Calculated properties

CoGa (R-3) / r²SCAN (remark: the magnetic order is undecided) / largest atomic magnetic moment 2.10 μB / J$_s$ 0.18 T / absolute spin polarisation at the Fermi level 25 % / ferromagnetic stabilization energy relative to the lowest competing magnetic order -1 meV per magnetic atom